Within r²SCAN+rVV10, a C atom (in C2H5; bonded to 3 H and C) of reacted AlEt3 (split into C4H10Al (on O) and C2H5 (on Si)) on amorphous SiO2 with 4.1 Si-CH3 per nm² (coverage 0.69 per nm²) (remark: one small patch, and a learned potential made the glass; other products may be lower) is found to have a r(C-H) of 1.09 Å, a C-C bond distance of 1.53 Å and a height h above the top non-H atom of the adsorbate-free slab of 0.5 Å.
A C atom (in C6H15O3Ti; bonded to H, O and 2 C; one of 2 alike) of the adsorbed product of the step O-Ti(OiPr)3* + H2O → O-Ti(OH)(OiPr)2* + iPrOH (earlier: Ti(OiPr)4 binds at O-H and loses OiPr as iPrOH) on hydroxylated anatase TiO2(001), with 4.7 terminal OH per nm² (coverage 0.78 per nm²) was studied in r²SCAN+rVV10 (remark: the real surface's full reconstruction is left out; the product may have lower forms), where its r(C-H) equals 1.09 Å, its r(C-O) equals 1.46 Å, its shortest C–C bond length equals 1.51 Å, its max. C-C bond distance equals 1.52 Å and its height h above the top non-H atom of the adsorbate-free slab equals 1.5 Å.
Within r²SCAN+rVV10, a C atom (bonded to 3 H and Si; C-Si 1.88 Å; one of 4 alike) of gaseous (bis(trimethylsilyl)amido)diethylindium (InEt2(hmds)) (isolated molecule) is found to have a r(C-H) of 1.09 Å.
Within r²SCAN+rVV10, a C atom (bonded to 3 H and Al) of intact adsorbed AlMe2(OiPr) on bare Rh(111) (coverage 1.01 per nm²) (remark: partly dissociated, with a bond stretched by over 18%; at best metastable, as a reacted form is lower) is found to have a r(C-H) of 1.09 Å, a r(C-Al) of 1.95 Å and a height h above the top non-H atom of the adsorbate-free slab of 3.7 Å.
Within r²SCAN+rVV10, a C atom (bonded to H and 2 C; C-C 1.39 Å; the lower in binding energy of 2 such) of gaseous aniline (isolated molecule) is found to have a r(C-H) of 1.08 Å.
A C atom (in C5H5; bonded to H and 2 C, and to Cu of the surface; one of 4 alike) of the adsorbed product of the step RuCp2 → Ru(C5H5)* + C5H5* on adsorbate-free Cu(111) (coverage 1.14 per nm²) was studied in r²SCAN+rVV10 (remark: the product may have lower forms), where its r(C-H) equals 1.08 Å, its shortest C–C bond length equals 1.42 Å, its max. C-C bond distance equals 1.44 Å, its length of the C-Cu bond to the substrate equals 2.18 Å and its height h above the top non-H atom of the adsorbate-free slab equals 2.2 Å.
Within r²SCAN+rVV10, a C atom (in C4H10AlO; bonded to 3 H and Al) of the adsorbed product of the step Si-H* + AlMe2(OiPr) → Si-AlMe(OiPr)* + CH4 on H/Si(100)-(2×1) (1 ML, one H per dimer atom) (coverage 0.85 per nm²) (remark: the product may have lower forms) is found to have a r(C-H) of 1.09 Å, a r(C-Al) of 1.94 Å and a height h above the top non-H atom of the adsorbate-free slab of 2.8 Å.
Within r²SCAN+rVV10, a C atom (in CH3AlCl; bonded to 3 H and Al) of reacted AlMe2Cl (split into CH3AlCl (on Ni and Si) and CH3 (on Si)) on bare NiSi(010), in the setting Pnma, whose b is the shortest axis (coverage 0.89 per nm²) (remark: the thin slab distorts; the surface is metastable, as it has a lower form; other products may be lower) is found to have a r(C-H) of 1.09 Å, a r(C-Al) of 1.94 Å and a height h above the top non-H atom of the adsorbate-free slab of 3.6 Å.
The complex formed by substitutional C on the O site and a H interstitial defect in α-Al2O3 (space group #167) (charge +3, C1 symmetry) was studied in r²SCAN, where its carbon–hydrogen bond distance in the defect center equals 1.063 Å and its total spin moment m_spin equals 0 μ_B.
Within r²SCAN+rVV10, a C atom (bonded to 2 H and C, and to Ir of the surface; one of 2 alike) of intact adsorbed C2H4 on p(2×2)-O/Ir(111) (0.25 ML, fcc hollow) (coverage 0.98 per nm²) is found to have a r(C-H) of 1.08 Å, a C-C bond distance of 1.40 Å, a length of the C-Ir bond to the substrate of 2.21 Å and a height h above the top non-H atom of the adsorbate-free slab of 1.1 Å.
Within r²SCAN+rVV10, a C atom (in C5H9O2; bonded to H and 2 C) of reacted acetylacetone (enol) (turned into C5H9O2 (with H from the slab, on Si)) on (100)-oriented Si0.5Ge0.5 in the 2×1 dimer reconstruction with one chemisorbed H at every dimer atom (coverage 0.82 per nm²) (remark: one random arrangement of the alloy; other products may be lower) is found to have a r(C-H) of 1.08 Å, a shortest C–C bond length of 1.34 Å, a max. C-C bond distance of 1.50 Å and a height h above the top non-H atom of the adsorbate-free slab of 2.3 Å.
A C atom (bonded to H and 2 C) of intact adsorbed pyridine on adsorbate-free Ru(0001) (coverage 0.99 per nm²) was studied in r²SCAN+rVV10, where its r(C-H) equals 1.09 Å, its shortest C–C bond length equals 1.43 Å, its max. C-C bond distance equals 1.44 Å and its height h above the top non-H atom of the adsorbate-free slab equals 2.1 Å.
Within r²SCAN+rVV10, a C atom (bonded to 2 H and 2 C; one of 4 alike) of gaseous (1,5-cyclooctadiene)dimethylplatinum (PtMe2(cod)) (isolated molecule) is found to have a r(C-H) of 1.09 Å, a shortest C–C bond length of 1.51 Å and a max. C-C bond distance of 1.54 Å.
A C atom (bonded to 3 H and Ga; one of 2 alike) of gaseous isopropoxodimethylgallium (GaMe2(OiPr)) (isolated molecule) was studied in r²SCAN+rVV10, where its r(C-H) equals 1.09 Å and its r(C-Ga) equals 1.94 Å.
A C atom (bonded to 3 H and C; one of 6 alike) of gaseous tris(acetylacetonato)cobalt (Co(acac)3) (isolated molecule) was studied in r²SCAN+rVV10, where its r(C-H) equals 1.09 Å and its C-C bond distance equals 1.50 Å.
Within r²SCAN+rVV10, a C atom (in C2H5S; bonded to 2 H, C and S) of the adsorbed product of the step OH* + EtSH → SEt* + H2O on hydroxylated monoclinic HfO2(-111), with 2.3 terminal OH and 2.3 bridging OH per nm² (coverage 0.76 per nm²) (remark: the product may have lower forms) is found to have a r(C-H) of 1.09 Å, a C-C bond distance of 1.52 Å, a r(C-S) of 1.83 Å and a height h above the top non-H atom of the adsorbate-free slab of 1.3 Å.
Within r²SCAN+rVV10, a C atom (bonded to 2 H and C, and to Al of the surface) of intact adsorbed C2H4 on bare AlN (10-10) substrate (coverage 1.08 per nm²) is found to have a r(C-H) of 1.09 Å, a C-C bond distance of 1.55 Å, a length of the C-Al bond to the substrate of 1.97 Å and a height h above the top non-H atom of the adsorbate-free slab of 2.0 Å.
A C atom (bonded to 3 H and Si; one of 6 alike) of gaseous hexamethyldisilazane (SiMe3(NHSiMe3)) (isolated molecule) was studied in r²SCAN+rVV10, where its r(C-H) equals 1.09 Å and its r(C-Si) equals 1.87 Å.
A C atom (in C5H9O2; bonded to 3 H and C; one of 3 alike) of reacted tBuCOOH (split into C5H9O2 (on Zr) and H (on O)) on hydroxylated monoclinic ZrO2(-111) surface (4.5 bridging OH/nm²) (coverage 0.75 per nm²) was studied in r²SCAN+rVV10 (remark: other products may be lower), where its r(C-H) equals 1.09 Å, its C-C bond distance equals 1.53 Å and its height h above the top non-H atom of the adsorbate-free slab equals 3.4 Å.
A C atom (bonded to H, N and 2 C; one of 2 alike) of intact adsorbed SiH3(NiPr2) on bare RuAl(110) (coverage 1.00 per nm²) was studied in r²SCAN+rVV10 (remark: at best metastable, as a reacted form is lower), where its r(C-H) equals 1.10 Å, its r(C-N) equals 1.47 Å, its C-C bond distance equals 1.53 Å and its height h above the top non-H atom of the adsorbate-free slab equals 3.5 Å.
A C atom (bonded to 3 H and O) of intact adsorbed SiMe3(OMe) on bare NiAl (110) substrate (coverage 1.08 per nm²) was studied in r²SCAN+rVV10, where its r(C-H) equals 1.09 Å, its r(C-O) equals 1.45 Å and its height h above the top non-H atom of the adsorbate-free slab equals 2.9 Å.
Within r²SCAN+rVV10, a C atom (in C2H5; bonded to 3 H and C) of reacted ZnEt2 (split into C2H5Zn (on Al) and C2H5 (on Al)) on adsorbate-free Al(111) (coverage 0.91 per nm²) (remark: other products may be lower) is found to have a r(C-H) of 1.09 Å, a C-C bond distance of 1.53 Å and a height h above the top non-H atom of the adsorbate-free slab of 3.4 Å.
A C atom (bonded to 3 H and C) of gaseous ethoxytrimethylsilane (SiMe3(OEt)) (isolated molecule) was studied in r²SCAN+rVV10, where its r(C-H) equals 1.09 Å and its C-C bond distance equals 1.51 Å.
A C atom (in C10H14IrO4; bonded to H and 2 C; one of 2 alike) of the adsorbed product of the step N-H* + Ir(acac)3 → N-Ir(acac)2* + Hacac on NH2/NH-terminated β-Si3N4(0001) with 6.0 NH2 nm⁻² and 6.0 NH nm⁻² (coverage 0.67 per nm²) was studied in r²SCAN+rVV10 (remark: the product may have lower forms), where its r(C-H) equals 1.08 Å, its C-C bond distance equals 1.40 Å and its height h above the top non-H atom of the adsorbate-free slab equals 3.5 Å.